Simulation summary

1. SrTlB2O6 (R-3): r²SCAN E_f -2.15 eV per atom
2. MoTiSe3Te (#8): rev-vdW-DF2 E_f -0.67 eV per atom